{"compound": "AlB2-type YB2", "method": "r2SCAN+SOC", "formation energy [eV per atom]": -0.64}
{"compound": "ordered Al0.5Ga1.5Te3", "space_group": "P1", "method": "PBEsol", "formation energy [eV per atom]": -0.29}
{"compound": "Al-La-Zn-In compound AlLaZnIn2", "space_group": "I-4m2", "method": "r2SCAN", "formation energy [eV per atom]": -0.39}
{"compound": "zirconium molybdenum nitride (ZrMoN2)", "space_group": "Pmmn", "method": "PBEsol", "formation energy [eV per atom]": -1.12}
{"compound": "AgSnGaF6", "space_group": "P312", "method": "optB88-vdW", "remark": "doubtful: it includes the strain energy of another functional's geometry", "formation energy [eV per atom]": -2.26}
{"compound": "Ca-Mg-Ag compound CaMgAg4", "space_group": "F-43m", "method": "MACE-MPA-0 (machine-learned potential)", "formation energy [eV per atom]": -0.22}
{"compound": "CsKCd2Cl4Br2", "space_group": "I4/mmm", "method": "r2SCAN", "formation energy [eV per atom]": -1.67}
{"compound": "yttrium scandium indium nitride (YScIn2N4)", "space_group": "P4/mmm", "method": "HSE06", "formation energy [eV per atom]": -0.77}
{"compound": "copper indium aluminum telluride (Cu2InAlTe4)", "space_group": "I-4", "method": "PET-OMat-S+D3(BJ) (machine-learned potential)", "formation energy [eV per atom]": -0.22}
{"compound": "Ti2TaC2", "space_group": "C2/c", "method": "PBEsol", "formation energy [eV per atom]": -0.78}
{"compound": "Zr3Pt2LiZn3", "space_group": "P-62m", "method": "OFR2", "remark": "doubtful: it includes the strain energy of another functional's geometry", "formation energy [eV per atom]": -0.63}
{"compound": "ordered Sn0.1Si0.9", "space_group": "I-4", "method": "LDA", "remark": "doubtful: it includes the strain energy of another functional's geometry", "formation energy [eV per atom]": 0.04}